Simulation summary

crystal & symmetry & method & remark & result \\
\hline
Cd2SiGeN4 & I-4 & MACE-MPA-0+D3(BJ) (machine-learned potential) & - & Hill shear modulus 64.14 GPa; Young's modulus (Voigt–Reuss–Hill average) 169.6 GPa; highest phonon frequency at q = 0 for the cell used in the calculation 798.9 1/cm; ΔH_mix relative to CdGeN2 (I-42d) and CdSiN2 (I-42d) -0.276 meV/atom; Poisson's ratio (Hill) 0.322; longitudinal wave speed cL in a polycrystal 6.210 km/s \\
LiHfRhSi & F-43m & PET-OMAD-S (machine-learned potential) & - & Hill shear modulus 61.91 GPa; Young's modulus (Voigt–Reuss–Hill average) 163.6 GPa; stiffness matrix element C11 199.7 GPa; stiffness matrix element C12 129.3 GPa; stiffness matrix element C44 90.35 GPa; Poisson's ratio (Hill) 0.322 \\
Hg4S3Te & P3m1 & Stillinger-Weber (force field) & - & Hill shear modulus 19.12 GPa; Young's modulus (Voigt–Reuss–Hill average) 51.82 GPa; stiffness matrix element C11 83.54 GPa; stiffness matrix element C12 47.70 GPa; stiffness matrix element C13 45.10 GPa; stiffness matrix element C33 94.23 GPa \\
IrPt2Pd & P4/mmm & PET-OMat-S (machine-learned potential) & - & Hill shear modulus 74.49 GPa; Young's modulus (Voigt–Reuss–Hill average) 201.7 GPa; stiffness matrix element C11 331.7 GPa; stiffness matrix element C12 168.6 GPa; stiffness matrix element C13 195.1 GPa; stiffness matrix element C33 286.5 GPa \\
Zn5STe4 & I-4 & Stillinger-Weber (force field) & - & Hill shear modulus 26.68 GPa; Young's modulus (Voigt–Reuss–Hill average) 70.97 GPa; stiffness matrix element C11 104.4 GPa; stiffness matrix element C12 53.78 GPa; stiffness matrix element C13 54.38 GPa; stiffness matrix element C33 94.25 GPa \\
Ge7S2Se2Te3 & C2/m & PET-OMAD-S (machine-learned potential) & - & Hill shear modulus 30.22 GPa; Young's modulus (Voigt–Reuss–Hill average) 75.74 GPa; Poisson's ratio (Hill) 0.253; longitudinal wave speed cL in a polycrystal 3.963 km/s; transverse sound velocity vt of the polycrystalline aggregate 2.279 km/s; Debye temperature from elastic constants 266.1 K \\
MgY2O4 & Imma & PET-OMAD-S (machine-learned potential) & - & Hill shear modulus 36.93 GPa; Young's modulus (Voigt–Reuss–Hill average) 101.2 GPa; Poisson's ratio (Hill) 0.370; longitudinal wave speed cL in a polycrystal 6.248 km/s; transverse sound velocity vt of the polycrystalline aggregate 2.841 km/s; Debye temperature from elastic constants 397.6 K \\
NaBeBi & P63/mmc & PET-OMat-S+D3(BJ) (machine-learned potential) & - & Hill shear modulus 28.89 GPa; Young's modulus (Voigt–Reuss–Hill average) 68.09 GPa; stiffness matrix element C11 132.5 GPa; stiffness matrix element C12 41.77 GPa; stiffness matrix element C13 -9.85 GPa; stiffness matrix element C33 57.38 GPa \\
Cs2KRbSe2 & P-4m2 & MACE-MPA-0 (machine-learned potential) & - & Hill shear modulus 10.35 GPa; Young's modulus (Voigt–Reuss–Hill average) 26.52 GPa; stiffness matrix element C11 33.64 GPa; stiffness matrix element C12 14.63 GPa; stiffness matrix element C13 12.28 GPa; stiffness matrix element C33 36.17 GPa \\
VIr2Rh & P4/mmm & PET-OMAD-S (machine-learned potential) & - & Hill shear modulus 197.5 GPa; Young's modulus (Voigt–Reuss–Hill average) 485.9 GPa; stiffness matrix element C11 500.3 GPa; stiffness matrix element C12 202.6 GPa; stiffness matrix element C13 203.0 GPa; stiffness matrix element C33 483.8 GPa \\
chalcopyrite CuBSe2 & I-42d & DFT-PBEsol & - & Hill shear modulus 52.43 GPa; Young's modulus (Voigt–Reuss–Hill average) 134.1 GPa; stiffness matrix element C11 152.1 GPa; stiffness matrix element C12 76.92 GPa; stiffness matrix element C13 77.88 GPa \\
YAl3O6 & R-3 & MACE-MPA-0 (machine-learned potential) & - & Hill shear modulus 99.85 GPa; Young's modulus (Voigt–Reuss–Hill average) 251.5 GPa; stiffness matrix element C11 384.1 GPa; stiffness matrix element C12 127.2 GPa; stiffness matrix element C13 66.42 GPa; stiffness matrix element C33 304.2 GPa \\
W2Mo2GeSi7 & P4mm & PET-MAD-S 1.6 (machine-learned potential) & - & Hill shear modulus 175.3 GPa; Young's modulus (Voigt–Reuss–Hill average) 403.2 GPa; stiffness matrix element C11 368.1 GPa; stiffness matrix element C12 107.0 GPa; stiffness matrix element C13 75.74 GPa; stiffness matrix element C33 482.6 GPa \\
ScZrLiZn & P4mm & MACE-MPA-0 (machine-learned potential) & doubtful: it relaxed to a cell whose proportions differ from the given one's by over 8% & Hill shear modulus 31.63 GPa; Young's modulus (Voigt–Reuss–Hill average) 80.25 GPa; stiffness matrix element C11 74.97 GPa; stiffness matrix element C12 46.95 GPa; stiffness matrix element C13 46.89 GPa; stiffness matrix element C33 90.85 GPa \\
WMoSi2 & P21/m & PET-OMat-S (machine-learned potential) & - & Hill shear modulus 123.2 GPa; Young's modulus (Voigt–Reuss–Hill average) 312.3 GPa; Poisson's ratio (Hill) 0.268; longitudinal wave speed cL in a polycrystal 6.298 km/s; transverse sound velocity vt of the polycrystalline aggregate 3.548 km/s; Debye temperature from elastic constants 484.7 K \\
MgHgSeTe & P3m1 & PET-OMat-S (machine-learned potential) & - & Hill shear modulus 13.24 GPa; Young's modulus (Voigt–Reuss–Hill average) 35.55 GPa; stiffness matrix element C11 56.50 GPa; stiffness matrix element C12 31.73 GPa; stiffness matrix element C13 24.31 GPa; stiffness matrix element C33 64.55 GPa \\
Hf2PbGeO8 & Cmm2 & PET-OMat-S (machine-learned potential) & - & Hill shear modulus 81.95 GPa; Young's modulus (Voigt–Reuss–Hill average) 213.5 GPa; Poisson's ratio (Hill) 0.302; longitudinal wave speed cL in a polycrystal 5.825 km/s; transverse sound velocity vt of the polycrystalline aggregate 3.100 km/s; Debye temperature from elastic constants 445.4 K \\
Ra2ZnTeO6 & Fm-3m & DFT (LDA) & - & Hill shear modulus 49.22 GPa; Young's modulus (Voigt–Reuss–Hill average) 131.9 GPa; stiffness matrix element C11 161.0 GPa; stiffness matrix element C12 125.4 GPa; stiffness matrix element C44 94.39 GPa \\
AlInV2O8 & C2/m & DFT (r2SCAN) & - & Hill shear modulus 58.70 GPa; Young's modulus (Voigt–Reuss–Hill average) 148.4 GPa; highest phonon frequency at q = 0 for the cell used in the calculation 984.2 1/cm; ΔH_mix relative to InVO4 (Cmcm) and AlVO4 (Cmcm) -4.434 meV/atom; Poisson's ratio (Hill) 0.264; longitudinal wave speed cL in a polycrystal 6.569 km/s \\
In2Ga4PAs5 & Pmm2 & PET-MAD-S 1.6 (machine-learned potential) & - & Hill shear modulus 35.95 GPa; Young's modulus (Voigt–Reuss–Hill average) 90.27 GPa; Poisson's ratio (Hill) 0.255; empirically predicted hardness HV 5.429 GPa; longitudinal wave speed cL in a polycrystal 4.571 km/s; transverse sound velocity vt of the polycrystalline aggregate 2.620 km/s \\
Y2ZnGeO6 & R-3 & DFT-PBEsol & - & Hill shear modulus 47.97 GPa; Young's modulus (Voigt–Reuss–Hill average) 129.4 GPa; stiffness matrix element C11 272.3 GPa; stiffness matrix element C12 154.3 GPa; stiffness matrix element C13 65.86 GPa \\
Na2SnZrTe4 & P2/m & PET-OMAD-S (machine-learned potential) & - & Hill shear modulus 16.96 GPa; Young's modulus (Voigt–Reuss–Hill average) 42.52 GPa; Poisson's ratio (Hill) 0.254; longitudinal wave speed cL in a polycrystal 3.099 km/s; transverse sound velocity vt of the polycrystalline aggregate 1.779 km/s; Debye temperature from elastic constants 190.0 K \\
Pb5S4Se & R-3m & PET-OMAD-S (machine-learned potential) & - & Hill shear modulus 24.51 GPa; Young's modulus (Voigt–Reuss–Hill average) 63.56 GPa; stiffness matrix element C11 84.26 GPa; stiffness matrix element C12 28.13 GPa; stiffness matrix element C13 44.12 GPa; stiffness matrix element C33 67.76 GPa \\
TiWCAs & P-6m2 & PET-OMat-S (machine-learned potential) & - & Hill shear modulus 109.2 GPa; Young's modulus (Voigt–Reuss–Hill average) 277.5 GPa; stiffness matrix element C11 318.0 GPa; stiffness matrix element C12 122.9 GPa; stiffness matrix element C13 151.4 GPa; stiffness matrix element C33 330.8 GPa \\